DFT results

Co₂AgAl (space group P3m1), [11̄00] axis strained uniaxially by -1% by r²SCAN → calculated band gap 0.00 eV
ordered CuAlSe₀.₅S₁.₅ (space group C2) by DFT-LDA → calculated band gap 1.55 eV